formula  space group  method  remark  result
UICl$_2$  Cmcm  r2SCAN+rVV10 shifted to the HSE06 gap  -  calculated E$_{onset}$ − E$_g$ 0.17 eV; direct absorption onset at α = 10 μm⁻¹ 2.72 eV; direct-transition absorption coefficient α(589 nm) 0.00 per μm; limiting efficiency of a 0.5-micrometre-thick solar cell based on the direct absorption spectrum 13.7 %
C$_8$H$_{20}$Cl$_4$N$_2$Pb  P2$_1$/c  r2SCAN+rVV10  -  m$_h$* (DOS) 1.2 m_e; N$_v$ at room temperature 3.4e+19 per cm³; energy separation between the two highest valence bands 0.86 eV
RbSiSe$_3$  P$\bar{1}$  r2SCAN+rVV10  -  m* of holes at 21° from the normal to (100) 0.87 m_e; hole effective mass at 22° from [10$\bar{1}$] 2.5 m_e; hole effective mass at 11° from [1$\bar{1}$1] 4.0 m_e
HfK$_2$Se$_3$  Cmcm  HSE06 hybrid DFT  -  calculated E$_g$^dir 2.16 eV; calculated band-gap energy (incl. SOC) 2.14 eV; calculated E$_g$^dir (with SOC) 2.14 eV
GaPt$_2$Ge  P2$_1$/m  r2SCAN meta-GGA  -  reflectivity at 450 nm 54 %; reflectivity at 550 nm 52 %; reflectivity at 633 nm 51 %; reflectivity at 650 nm 51 %
Zn$_2$PdRh  Fm$\bar{3}$m  r2SCAN meta-GGA  -  Rh 4d orbital occupancy per atom 8.8; E$_F$-referenced center of mass of the occupied Rh 4d partial DOS -1.88 eV; Pd 4d orbital occupancy per atom 9.5; E$_F$-referenced center of mass of the occupied Pd 4d partial DOS -3.07 eV; Zn 3d orbital occupancy per atom 10; E$_F$-referenced center of mass of the occupied Zn 3d partial DOS -6.97 eV
Ti$_3$CBi  Cmcm  r2SCAN meta-GGA  -  average volume per atom 16 Å3/atom
Rh2Zn  Cm  r2SCAN meta-GGA  metallic, and in good metals electrons carry most of the heat  K/μ 2.54; speed of sound (longitudinal) 5.48 km/s; transverse sound velocity 2.78 km/s; mean sound speed 3.12 km/s; θ$_{Debye}$ 388 K; minimum phonon thermal conductivity 1.1 W/(m K)